Simulation summary

With BLYP, we obtain for AuBe5-type ZrNi5 in F-43m a μ_spin(Zr) of 0.02 Bohr magnetons and a μ_spin(Ni) of 0.29 Bohr magnetons. With PBE0, we obtain for cubic Laves phase ZrZn2 a μ_spin(Zr) of 0.65 Bohr magnetons.